Crystal  Symmetry  Method  Result  experiment
Ca2Al3Si3O13  P21/m  r2SCAN  calculated least direct gap 0.57 eV  -
Ca$_2$CrN$_3$  #2  HSE06  calculated least direct gap 2.14 eV; calculated band gap with spin-orbit coupling 2.04 eV  -
TeS$_2$  #5  GW (G0W0 from r2SCAN)  calculated least direct gap 2.31 eV; quasiparticle weight at valence top 0.74; quasiparticle weight at conduction bottom 0.76; calculated band gap with spin-orbit coupling 1.87 eV; calculated least direct gap with spin-orbit coupling 2.25 eV  -
LuRhO$_3$ perovskite  -  HSE06  calculated least direct gap 2.80 eV; calculated band gap with spin-orbit coupling 2.75 eV  band gap 2.2 eV, band gap 2.2 eV (perovskite, approximate)
YPd$_2$F$_{11}$  #140  r2SCAN  calculated least direct gap 1.67 eV  -
TlAc2OsO8  P-1  r2SCAN  calculated least direct gap 0.45 eV; calculated band gap with spin-orbit coupling 0.32 eV  -
KBe$_2$ScCl$_8$  #148  HSE06  calculated least direct gap 4.39 eV; calculated band gap with spin-orbit coupling 4.36 eV  -
Cs$_5$NaCl$_6$  #12  HSE06  calculated least direct gap 6.09 eV; calculated band gap with spin-orbit coupling 6.02 eV  -